compound	system	method	remark	¹⁷O NMR quadrupolar coupling parameter C_Q [MHz]
InGaZnO$_{4}$ in the amorphous state	O atom (bonded to 1 Ga and 3 Zn at 1.83 to 2.13 Å), defect-free, quenched sample 5	LAK on r²SCAN geometries	such values missed their lab check; a learned potential made the glass	-3.85